According to r2SCAN, an added Mo atom in a-La2O3 (charge state +1, averaged over the lowest-energy site in each cell) (remark: a learned potential made the glass; charge or spin leaves the guest in some cells) has a Bader charge of Mo of 0.94 e and a total magnetisation of 3 μ_B.
At the r2SCAN on r2SCAN+rVV10 geometries level, a Mo atom (in Cl2MoO2; bonded to 2 O and 2 Cl, and to Si of the surface) of reacted MoO2Cl2 (inserted into a surface Si-Si bond) on OH/H-terminated Si(100)-(2×1) (one of each per dimer, all OH on the same side of the dimer row) (coverage 0.85 × 10¹⁴ cm⁻²) (remark: other products may be lower; less sure, as electrons probably drifted into a level that the hole pulls down) shows a QTAIM charge of Mo in the presence of the core hole, including the hole's charge of 1.64 e and a screening electrons gained by the adsorbate with the core hole (Bader count, which overstates charge transfer) of 0.96.
At the r2SCAN on r2SCAN+rVV10 geometries level, a surface Mo atom (bonded to 10 Mo, and to O of the adsorbate; 0.1 Å above the adsorbate-free surface's top heavy atom; one of 2 alike) beside intact adsorbed CO2 on adsorbate-free Mo(110) (coverage 0.89 × 10¹⁴ cm⁻²) (remark: at best metastable, as a reacted form is lower) shows a ground-state QTAIM charge of Mo of 0.30 e and a QTAIM charge of Mo in the presence of the core hole, including the hole's charge of -0.13 e.
At the r2SCAN level, an added Mo atom in a-TiN (initial guess: largest voids, structure relaxed, mean across sites) (remark: a learned potential made the glass) shows a net atomic charge of Mo at its resting site from Bader analysis of 0.81 e, a Bader volume of Mo at its equilibrium site of 14.7 Å^3, a magnetic moment on Mo at its relaxed site of 0.0 μ_B and a separation of the molybdenum atom from its closest neighbor in the relaxed state of 2.05 angstrom.
At the r2SCAN level, O on S's site next to a vacancy of S in 2H-MoS2 (space group P63/mmc) (2H polytype, at the measured lattice, charge 0) shows a Mo Bader charge (mean of 3 atoms, 1.7 Å from defect centre) of 1.22 e, a S Bader charge (mean of 6 atoms, 3.4 Å from defect centre) of -0.65 e and a S Bader charge (mean of 6 atoms, 3.6 Å from defect centre) of -0.61 e.
According to r2SCAN on r2SCAN+rVV10 geometries, a Mo atom (in C5MoO5; bonded to 5 C, and to N of the surface) of the adsorbed product of the step Mo(CO)6 → Mo(CO)5* + CO on β-Si3N4 (0001) with surface densities of 6.0 nm⁻² for NH2 and 6.0 nm⁻² for NH (coverage 0.67 × 10¹⁴ cm⁻²) (remark: the product may have lower forms) has a ground-state QTAIM charge of Mo of 1.42 e, a QTAIM charge of Mo in the presence of the core hole, including the hole's charge of 1.15 e and a screening electrons gained by the adsorbate with the core hole (Bader count, which overstates charge transfer) of 0.16.
At the r2SCAN on r2SCAN+rVV10 geometries level, a Mo atom (in HMoO3; bonded to 3 O, and to O of the surface) of the adsorbed product of the step O-MoO2Cl* + H2O → O-MoO2(OH)* + HCl (earlier: MoO2Cl2 binds at O-H and loses Cl as HCl) on non-crystalline InGaZnO4 carrying 6.9 OH per nm² of surface (coverage 0.86 × 10¹⁴ cm⁻²) (remark: one small patch, and a learned potential made the glass; the surface is metastable, as it has a lower form; the product may have lower forms; less sure, as electrons probably drifted into a level that the hole pulls down) shows a QTAIM charge of Mo in the presence of the core hole, including the hole's charge of 2.36 e and a screening electrons gained by the adsorbate with the core hole (Bader count, which overstates charge transfer) of 0.61.
At the r2SCAN level, substitutional Mo on the Ru site at the maximum of the generalized stacking fault energy (GSFE) curve for 1/3[1-100] slip on the (0001) plane in Ru (space group P6_3/mmc) shows a Q_Bader(Mo), site nearest the fault plane of 0.82 e, a distance between molybdenum and its closest atom, for Mo on the site nearest the fault plane of 2.658 angstrom, a Q_Bader(Mo), far from the fault of 0.85 e, a Mo nearest-neighbour distance far from the fault plane of 2.645 angstrom and a relaxation volume far from the fault of 1.9 Å^3.